With r2SCAN, we obtain for InAs (space group F-43m) doped with 5.6×10²⁰ cm⁻³ Cl occupying 3.12% of the As sublattice (periodic array of neutral dopants, at the undoped r2SCAN+rVV10 lattice, lowest competing form, site symmetry 3m) (remark: not checked against measurements) a ΔE vs. the preferred mm2-site-symmetry configuration of 0.32 eV, an average bond length around Cl of 2.871 Å, a minimum nearest-neighbour distance of Cl of 2.740 Å, a largest first-shell Cl–neighbor separation of 3.265 Å and an off-centre displacement of chlorine of 1.21 Å.